Simulation summary

* Si5O4Se6 (space group I-4): r²SCAN bulk modulus B 11 GPa
* LaThCN (space group P4/nmm), (001) surface: r²SCAN surface energy 0.5 J m-2
* anatase HfO2 (space group I41/amd): r²SCAN calculated band-gap energy 5.0 eV; vs lab value: HfO2 (phase not stated): band gap = 5.9 eV
* Th2C (space group R-3m), (0001) surface plane: r²SCAN+rVV10 work function 3.6 eV
* NaMg26Se26I (space group F-43m): HSEsol calculated band-gap energy 3.1 eV
* Mo2ReSi (space group P42/mmc): vdW-DF-cx crystal density 11.78 g/cm^3, decomposition energy ΔEd (compound minus competing phases) 92 meV per atom, DOS at EF 0.53 per eV per atom
* Y4GaSe3 (space group Pm-3m): r²SCAN ΔEf -1.8 eV atom⁻¹
* CsMg3PTe2 (space group P42/mmc): r²SCAN crystal density 3.52 g/cm^3, decomposition energy ΔEd (compound minus competing phases) 124 meV per atom, atomisation energy per atom 2.93 eV atom⁻¹
* ScHfRe3Al (space group P-3m1): r²SCAN volume per atom 17 A^3/atom
* Li3Ti3V5Co8Si8 (space group R3m): r²SCAN bulk modulus B 187 GPa
* Sc6TaTe7I7 (space group P3): r²SCAN+D4 elastic shear modulus 14 GPa, E-modulus 33 GPa
* TlDyP2Se6 (space group P21), (001) surface plane: r²SCAN+rVV10 surface energy 0.3 J m-2
* Ir2PtIn2S2 (space group C2/m): HSE06 ΔEf -0.5 eV atom⁻¹
* LaScGe (space group Pnma), (112) surface plane: r²SCAN work function 3.2 eV
* RbWO3 (space group Pm-3m): r²SCAN volume per atom 12 A^3/atom
* BaTeSe (space group Cc): the study of doping limits (r²SCAN+rVV10, against HSE06's band edges) n-type pinning energy below the CBM 0.37 eV
* Ga14TcSiN16 (space group Cm): r²SCAN elastic shear modulus 104 GPa, E-modulus 265 GPa
* CsNa2Th4Mg6P6N4F (space group I4/mmm): r²SCAN+rVV10 crystal density 5.23 g/cm^3, decomposition energy ΔEd (compound minus competing phases) 7 meV per atom, atomisation energy per atom 4.79 eV atom⁻¹
* dialuminum tritelluride (space group Cc), Sb atom occupying a Te lattice site: the study of a defect (r²SCAN+rVV10, along one configuration coordinate) acceptor-related photoluminescence bandwidth (room temperature) 0.27 eV, Huang-Rhys factor of the defect 6.2
* Ag2CuAsO4 (space group P1), (011) surface plane: HSE06, as a correction to r²SCAN+rVV10 ionisation energy calculated with HSE06 5.81 eV, EA (HSE06, most stable surface) 4.74 eV
* GdAcUO6 (space group P21/m): HSE06 calculated band-gap energy 3.2 eV
* lithium iron dioxide (space group P63mc), (10-10) surface plane: r²SCAN surface energy 1.0 J m-2
* Na2CaMo6Se8 (space group P1): HSE06 calculated direct gap Eg^dir 1.88 eV, calculated fundamental gap including spin–orbit effects 1.75 eV
* Li11Mg2Ga5Al6O24 (space group C2/m): r²SCAN calculated band-gap energy 5.7 eV